Calculated properties

Task: estimate the r2SCAN+rVV10 result for Zr3Ti4N7 (space group R-3m).
Answer: density of states within about 0.4 eV of the Fermi level 0.370 states/eV per atom

Task: estimate the rSCAN result for Mg2RhIn (space group Cmcm).
Answer: density of states within about 0.4 eV of the Fermi level 0.413 states/eV per atom

Task: estimate the DFT-r2SCAN result for Ca2Pt2In3Ga (space group Cm).
Answer: density of states within about 0.4 eV of the Fermi level 0.385 states/eV per atom

Q: What does DFT-PBEsol give for an In-on-Zn substitution (8-fold site) in Ru9Zn7Sb8 (space group Fm-3m) (1-in-7 replacement)?
A: The density of states within about 0.4 eV of the Fermi level is 0.490 states/eV per atom.

Task: estimate the r2SCAN+SOC result for Cd substituting for Pd (next to 7 Ga, 1 Hf and 6 Pd) in HfPd3Ga2 (space group P-3m1) (1 in 18).
Answer: density of states within about 0.4 eV of the Fermi level 0.427 states/eV per atom

Task: estimate the BEEF-vdW result for an Ag-on-Au substitution (7-fold site) in YScAu2Ge2 (space group P3m1) (1-in-8 replacement) (remark: doubtful: the average over energy may be far from the value at the Fermi level itself, and can even change the other way).
Answer: density of states within about 0.4 eV of the Fermi level 0.378 states/eV per atom

Task: estimate the DFT-r2SCAN result for CoFePtNi (space group P2/m).
Answer: density of states within about 0.4 eV of the Fermi level 0.645 states/eV per atom, spin polarisation near the Fermi level -60.03 % and largest spin moment on one atom 3.203 μB

Q: What does DFT-r2SCAN give for a neutral Pt antisite on the Au site in RhPt6Au (space group P4/mmm) (periodic cell with 32 atoms)?
A: The density of states within about 0.4 eV of the Fermi level is 1.464 states/eV per atom.

Task: estimate the DFT-PBEsol result for an Al-on-Pt substitution in MgPt2Zn2Ga2 (space group R-3m) (1-in-8 replacement).
Answer: density of states within about 0.4 eV of the Fermi level 0.291 states/eV per atom

Task: estimate the DFT-r2SCAN result for a vanadium-on-Cr substitution in Sc2CrC2 (space group C2/m) (1-in-6 replacement).
Answer: density of states within about 0.4 eV of the Fermi level 0.562 states/eV per atom

Task: estimate the DFT-PBEsol result for neutral interstitial O in Cr7Se8 (space group C2/m) (periodic cell with 30 atoms).
Answer: density of states within about 0.4 eV of the Fermi level 0.629 states/eV per atom, spin polarisation near the Fermi level 1.12 %, net spin moment of the cell 6.63 μB and largest spin moment on one atom 3.083 μB

Task: estimate the DFT-r2SCAN result for Co substituting for Ni in MnNiZn6 (space group P4/mmm) (1 in 4).
Answer: density of states within about 0.4 eV of the Fermi level 0.340 states/eV per atom, spin polarisation near the Fermi level -14.61 % and largest spin moment on one atom 3.598 μB

Q: What does DFT-r2SCAN give for Sn substituting for Ga (9-fold site) in CaAg6Ga4 (space group P-6m2) (1 in 12)?
A: The density of states within about 0.4 eV of the Fermi level is 0.339 states/eV per atom.

Q: What does DFT-PBEsol give for a Zn-on-In substitution in InSnSb (space group P3m1) (1-in-9 replacement)?
A: The density of states within about 0.4 eV of the Fermi level is 0.464 states/eV per atom.

Task: estimate the DFT-HSE06 result for Pt2InS3 (space group P-3m1).
Answer: density of states within about 0.4 eV of the Fermi level 0.213 states/eV per atom

Q: What does DFT-HSE06 give for a neutral Zn antisite on the Rh site in TaRhCoZn (space group I-4m2) (periodic cell with 32 atoms)?
A: The density of states within about 0.4 eV of the Fermi level is 0.333 states/eV per atom.